HfCp(NMe2)3 adsorbed on bare RuAl(110), non-dissociative adsorption, θ = 1.00 nm⁻² | r2SCAN+rVV10 (remark: partly dissociated, with a bond stretched by over 18%; at best metastable, as a reacted form is lower in r2SCAN+rVV10) | net Bader charge of the adsorbate: -0.73 e | adsorbate-induced work function change: -1.41 eV